First-principles data

When Al2InPSb2 (space group P3m1) is calculated with HSE, the calculated band gap is 0.3 eV.
We ran HSE on a (110)-oriented surface of Bi2SnZn (space group I-42d) (4.6 Å thin film) and found that its calculated band gap is 0.7 eV.